HISS predicts that a substitutional chlorine impurity (Cl_O) in an amorphous oxide of Ga and Zn in the atomic ratio 1:2 (EF at the conduction band edge, referenced to half the total energies of Cl2 and O2) (remark: a learned potential made the glass; not checked against measurements) has a standard deviation of the formation energy over sites, charge state +1 of 0.45 eV. DD-PBE0 on HSE06 geometries gives C on O's site next to Sc on Zr's site in monoclinic ZrO2 (P21/c) (charge 0, spin 1/2, on the O site with 3 Zr at a mean 2.09 Å, about C1 symmetry, nucleus: O with 4 Zr at 2.12 to 2.30 Å, 2.64 Å from the atom with the most spin) (remark: this charge is never the stable one) a ¹⁷O hyperfine coupling (Axx + Ayy + Azz)/3 of -19.2 MHz, an anisotropic part b of the ¹⁷O hyperfine interaction (A∥ = a_iso + 2b) of -4.91 MHz, a ¹⁷O quadrupolar coupling constant CQ of -0.79 MHz and an atomic spin population (Voronoi partitioning) of 0.037 electrons. TASK gives interstitial O near the interface of Al2O3 on As-terminated In0.5Ga0.5As(001) (0.0 Å into the amorphous Al2O3 from interface 1, the upper As-terminated (001) face of In0.5Ga0.5As against Al2O3, bonded to 2 Al + 1 Ga at charge 0, bonded to 2 Al at charge -2) (remark: one site in one model; shallow levels aren't counted; the defect moves or rebonds away from this site) a sole stable charge state within the In0.5Ga0.5As band gap of 0.00 e. HSE06 on r²SCAN geometries predicts that an O atom (bonded to 4 In; 3.69 Å from the defect) at an O vacancy holding two H (charge 0; as two H on metals; the missing O was bonded to 1 In and 2 Zn; nearest metals Zn at 2.0 Å, In at 2.1 Å, Zn at 2.3 Å, In at 3.4 Å and In at 3.4 Å) in amorphous In-Zn oxide (In:Zn = 2:1) (remark: such values missed their lab check; a learned potential made the glass) has a nuclear quadrupole coupling constant C_Q of ¹⁷O of 2.92 MHz. rev-vdW-DF2 gives the reaction Rh(CO)2* → Rh(CO)* + CO* on Al/Rh-terminated RhAl(110) precovered with 5.9 Al(CH3) per nm² (surface cell area 1.01 nm²) (remark: the saddle has no imaginary mode on a rigid slab) a Rh–C distance in the transition state, breaking bond of 2.14 Å, a q_ads(TS), net Bader charge of -2.21 e and a zero-point energy correction to the forward activation energy of -0.04 eV. r²SCAN+rVV10 gives a (111) superlattice of perovskite BaTiO3 and BaSnO3 (1 and 1 cation planes in turn, stress-free, space group Fm-3m) (remark: not checked against measurements) an O weight at the valence band maximum (VBM) of 0.99, a CBM Ti fraction of 0.90 and a CBM O fraction of 0.07. r²SCAN on HSE06 geometries gives a carbon-on-oxygen substitution adjacent to an yttrium-on-aluminum substitution (C_O–Y_Al) in α-Al2O3 (R-3c) (charge +1, spin 1/2, about C1 symmetry, nucleus: O with 1 C at 1.54 Å and 3 Al at 1.88 to 2.07 Å, 1.54 Å from the atom with the most spin) (remark: a lower, rearranged state exists) a ¹⁷O quadrupolar coupling constant CQ of -8.51 MHz and an atomic spin population (Voronoi partitioning) of 0.039 electrons. r2SCAN gives an ordered alloy with Sb on 1 of 16 Ru sites in Ru (P63/mmc) (cell formula Ru15Sb, SG P-6m2, charge 0, tensile axis [0001], other σij = 0) (remark: run without spin, though a magnetic state lies lower at the highest stress) a lateral strain normal to both the tensile axis and [2-1-10] at 10.9% elongation of -2.0 % and a lateral strain normal to both the tensile axis and [2-1-10] at 12.5% elongation of -2.3 %. rev-vdW-DF2//r²SCAN+rVV10 gives restructured clean β-Si3N4(0001) after N-to-Br exchange of 1.3 N nm⁻² at 3 Br per N removed (1.50 nm² surface cell) (remark: a rebuilt layer, which a real surface needn't reach) a change in the vacuum level from the unmodified surface, with potentials aligned deep in the slab of 0.16 eV. harmonic transition-state theory on r²SCAN+rVV10//rev-vdW-DF2 predicts that CH2C(CH2)N* → CH2CN* + CH2* on the Ni/Si-terminated NiSi(111) surface with 2.6 preadsorbed Ni atoms/nm² (surface cell area 1.16 nm²) (remark: the same calculation in rev-vdW-DF2 missed its lab check on clean surfaces' barriers; the barrier may be too low, as DFT didn't follow the whole path) has a log10 of the rate constant of the forward reaction in s⁻¹ at 200 °C of -3.3, a log10 of the rate constant of the forward reaction in s⁻¹ at 300 °C of -0.3, a log10 of the rate constant of the forward reaction in s⁻¹ at 400 °C of 1.8 and a log10 of the site-normalized backward rate constant in s⁻¹ at unit coverages, 300 °C of 0.6. ωB97X-D3(BJ) predicts that gaseous Sn(SiClF2)Cl has a permanent dipole moment of 3.46 D. CCSD(T)//ωB97X-D3(BJ) gives the gas-phase ligand exchange PtH(CH3)2Cp + AlH3 → PtH2(CH3)Cp + AlH2(CH3) (remark: not checked against measurements) a reaction enthalpy ΔHr (298 K) of -61.3 kJ mol⁻¹. PBEsol on rescaled r²SCAN geometries (VASP) gives interstitial He at the I2 stacking fault on (0001) in CdSe (P63mc) (defect charge of 0) (remark: not checked against measurements) an E_seg at the most favorable fault site, negative for attraction to the fault of 0.115 eV. RPBE on rescaled PBEsol geometries gives the step along [-111] on the (211) surface of W (Im-3m) (no reconstruction, monolayer-high, from the (523) vicinal surface with 11.2 Å wide terraces) (remark: rough, as it depends on the slab's thickness; such dipoles came out smaller than the few measured ones) a dipole moment per step-edge period μ_step (positive for a work function decrease) of -0.036 D. PBEsol (partly with r²SCAN force constants) + T-matrix and Boltzmann transport gives a tin-on-indium substitution (Sn_In) in GaInZnO4 (R3m) (modeled as ordered, q = +1 defects at 1E20/cm³, no phonon scattering by electrons or holes) (remark: the same calculation in r2SCAN missed its lab check on dopants that give free carriers; the defect's scattering is probably a little low; the real, disordered material conducts heat much less well) an average phonon-defect scattering rate at 1 THz due to force-constant changes only of 0.051 ns⁻¹, an average phonon-defect scattering rate at 1.5 THz due to force-constant changes only of 0.22 ns⁻¹ and an average phonon-defect scattering rate at 4 THz due to force-constant changes only of 17 ns⁻¹. LDA on r²SCAN+rVV10 geometries predicts that a short-circuited W(110)/ZrO2(001)/W(110) capacitor with a polar Pca2_1 film (8 cation planes thick, bcc W strained to fit the film, abrupt single-domain model, polarization counted from cubic fluorite, with 1/2 O removed and 1/2 N added for each outermost cation at its top interface) (remark: not checked against measurements; such voltages were far off in lab checks, mostly with the wrong sign) has a built-in bias from the top-minus-bottom electron barrier difference at zero electric displacement of -0.28 V. optB86b-vdW on r²SCAN geometries gives vacancy-mediated manganese diffusion in NbC (Fm-3m) (at a C lattice site with a paired C vacancy, rich limits bounded by the pure elements or by spontaneously forming vacancies, no competing compounds included) (remark: the same calculation in r2SCAN missed its lab check; diffusion in real samples may be far faster) an activation energy of diffusion with equilibrium vacancies, Nb-rich of 1.91 eV and an activation energy of diffusion with equilibrium vacancies, C-rich of 2.03 eV. r2SCAN gives an O atom (bonded to 1 In and 3 Zn at 1.96 to 2.16 Å) in amorphous multicomponent oxide with In, Ga and Zn cations in a mole ratio of 5:1:6 (melt-quench model no. 7, without defects) (remark: such values missed their lab check; a learned potential made the glass) a nuclear quadrupole coupling constant C_Q of ¹⁷O of -2.30 MHz and an EFG asymmetry parameter η of 0.74. PBEsol on r²SCAN geometries gives vacancy-mediated magnesium diffusion in NbB2 (P6/mmm) (substituting for Nb, as a complex with a vacant Nb site) (remark: not checked against measurements) an Eb(solute–vacancy), with Eb > 0 for attraction of 0.03 eV. r2SCAN gives a phosphorus-on-silicon substitution adjacent to an interstitial hydrogen atom (P_Si–H_i) in α-quartz SiO2 (P3221) (net magnetization 0 μB (q = +2), 1 μB (q = +1)) (remark: it has rearranged away from the named sites; one charge is never the lowest (negative U); the pair isn't bound at some charges; this method missed its lab check) a (2+/+) CTL above the VBM of 2.82 eV and a (2+/+) CTL below the CBM of 3.79 eV. r²SCAN+rVV10 predicts that the reaction Al* + 3 F* + 3 CH3SH(g) → Al vacancy + Al(SCH3)3(g) + 3 HF(g) at a top Al atom (originally bonded to 5 F) on five-coordinate site of α-AlF3(01-12) (1.92 nm² surface cell) (remark: this method missed its lab check on which materials etch) has an overall energy of reaction per atom etched of 7.96 eV. LAK on r²SCAN geometries gives a Ga atom (bonded to 4 O; 1.97 Å from the defect) at an O vacancy (charge +2; the missing O was bonded to 1 In and 2 Ga; nearest metals Ga at 2.0 Å, In at 2.0 Å, Ga at 3.0 Å, Ga at 3.1 Å and Ga at 3.5 Å) in amorphous multicomponent oxide with In, Ga and Zn cations in a mole ratio of 2:3:1 (remark: such values missed their lab check; a learned potential made the glass) a C_Q (e²qQ/h) of ⁷¹Ga of 20.2 MHz. r2SCAN gives the 12 Zn atoms in amorphous In-Ga-Zn oxide (In:Ga:Zn = 1:4:1) (defect-free, quenched sample 4) (remark: such values missed their lab check; a learned potential made the glass) an average absolute nuclear quadrupole coupling constant C_Q of ⁶⁷Zn across all sites of 26.2 MHz, a mean absolute ⁶⁷Zn quadrupolar coupling constant C_Q over the 8 sites coordinated by 4 O atoms of 25.4 MHz and a mean absolute ⁶⁷Zn quadrupolar coupling constant C_Q over the 3 sites coordinated by 5 O atoms of 21.0 MHz. RPBE//r²SCAN+rVV10 gives the etch step SF6(g) → F (on 2 Au) + SF5 (on 2 Au), where the SF5 is held only through its F, with no bond from its S to the surface (SF6 breaking its S-F bond) on clean Au(111) slab (1.16 nm² surface cell) (remark: not checked against measurements; a higher saddle may lie on the way; the saddle covers only a later part of the step; the saddle may be that of another motion) an intrinsic barrier from the adsorbed state of 0.98 eV, an energy of the TS referenced to the separated reactants of 1.16 eV and a highest overall barrier between any state and a later state on the energy profile of 1.16 eV.